{"compound": "IrAl2", "space_group": "Fm-3m", "method": "revTPSS", "formation energy from the elements [eV atom⁻¹]": -0.58}
{"compound": "monoclinic Sn₂GeSiO₈", "space_group": "C2/m, No. 12", "method": "SevenNet-0+D3(BJ) (machine-learned potential)", "remark": "without LO-TO splitting", "ω_max(Γ) [cm⁻¹]": 808}
{"compound": "Sr2HgO2Br2", "space_group": "C2/m", "method": "r²SCAN+D3(BJ)", "remark": "doubtful", "direction-averaged hole mass mh (harmonic mean) [m₀]": 2.757}
{"compound": "MnFe2Ni", "space_group": "I4/mmm", "method": "PBEsol", "remark": "doubtful", "lowest Γ-point phonon frequency excluding acoustic modes (imaginary reported as negative) [cm⁻¹]": 197.9}
{"compound": "L12 NbRh₃", "method": "r²SCAN+SOC", "DOS within ~0.2 eV of EF [states/eV per atom]": 0.525, "mean Fermi speed [10⁵ m/s]": 5.453}
{"compound": "tetragonal FeRh₂In", "space_group": "P4/mmm, No. 123", "method": "r²SCAN+rVV10", "DOS within ~0.2 eV of EF [states/eV per atom]": 0.567, "mean Fermi speed [10⁵ m/s]": 3.419, "spin polarization near EF [%]": -43.13, "maximum local spin moment [μB]": 3.473}
{"compound": "tetragonal Ir₃NiSi₂", "space_group": "P4̄m2, No. 115", "method": "SCAN+rVV10", "formation energy from the elements [eV atom⁻¹]": -0.54}
{"compound": "trigonal GaAlPN", "space_group": "P3m1, No. 156", "method": "HISS+SOC", "remark": "doubtful: so small a gap may close between the k-points", "calculated electronic band gap [eV]": 0.02}